Simulation summary

[PBEsol on r2SCAN geometries] CdSe (P6_3mc, no. 186), 1/3[-12-10](10-10) slip, narrowly spaced planes, interplanar spacing 1.25 Å (remark: not checked against measurements): γ_usf with in-plane atomic positions held fixed and relaxation along the plane normal = 908 mJ/m²
[r2SCAN+rVV10] bare Mo(110) surface, reaction Ti(NMe2)4 → C8H23N4Ti* + H* (by C-H scission; Ti(NMe2)4 = tetrakis(dimethylamido)titanium), 1.12 nm² surface unit cell (remark: not checked against measurements): reaction energy from the separated reactants to the adsorbed products, with the surface annealed = -4.52 eV